Calculated properties

Task: estimate the r²SCAN+rVV10 result for HfTaSi [P-62m].
Answer: density of states N(E) averaged over approximately E_F ± 0.2 eV 0.849 states/eV per atom

Q: What does EAM (force field) give for MoAg [R-3m]?
A: The volume is 17.4 Å3/atom.